crystal; space group; system; theory; result
Ba24Hf5MoO36; P-3; -; r2SCAN meta-GGA; "density 6.72 g/cm³; energy above the lowest-energy combination of other phases 56 meV/atom; energy of cohesion 5.91 eV atom⁻¹"
Cu2 Sc2 Si3; Cmcm, #63; (0 4 1) face; r2SCAN meta-GGA; surface energy σ 1.6 J m-2
Ag2 Al1 B1 S4; I-4, #82; -; DD-r²SCANH with spin-orbit coupling; calculated bandgap 3.6 eV
Co8 Ga1; I4/mmm, #139; double counting: fixed, kelvin: 600; r²SCAN+DMFT at 600 K with a fixed double counting, paramagnetic; "PM-state E_gap (DMFT) 0.0 eV; largest long-lived local moment along one axis in paramagnetic DMFT 0.61 μ_B; largest DMFT instantaneous local moment m_inst along the spin quantisation axis 1.54 μ_B"